Simulation summary

DD-RSH-CAM run on MgO7S2 (space group P-1), oxygen vacancy defect (Vac_O), site multiplicity 2, Wyckoff letter i, coordinates 0.22, 0.52, 0.86 (remark: From another starting structure this defect rearranged the whole cell, so a lower form exists, its energies are upper limits, and its levels may be wrong) finished: trap level Et − Ev (+2/+1) = 2.61 eV, trap depth Ec − Et (+2/+1) = 8.83 eV, trap level Et − Ev (+1/0) = 3.90 eV, trap depth Ec − Et (+1/0) = 7.54 eV, trap level Et − Ev (0/-1) = 7.76 eV, trap depth Ec − Et (0/-1) = 3.68 eV
HSE06 hybrid DFT run on AgLaSSe2Sr (space group Cmcm), hydrogen interstitial defect (H_i) finished: trap level Et − Ev (+1/-1) = 1.45 eV, trap depth Ec − Et (+1/-1) = 0.86 eV
HSE06 hybrid DFT run on 4H-SiC (space group P63mc), Cd on C's site, site 2b at 1/3 2/3 0.44 (remark: further charges may be stable) finished: trap level Et − Ev (0/-1) = 2.62 eV, trap depth Ec − Et (0/-1) = 0.52 eV, trap level Et − Ev (-1/-2) = 3.04 eV, trap depth Ec − Et (-1/-2) = 0.10 eV
r2SCAN with HSE06 band edges run on marcasite FeTe2 (space group Pnnm), F on Te's site (remark: further charges may be stable) finished: trap level Et − Ev (0/-2) = 0.58 eV, trap depth Ec − Et (0/-2) = 0.51 eV